{"compound": "MnVO4", "space_group": "C2/m", "method": "r2SCAN+U+rVV10", "net magnetic moment [μB/atom]": 0.0}
{"compound": "CaGd2InN", "space_group": "P4/mmm", "method": "r2SCAN meta-GGA", "volume [Å³/atom]": 23}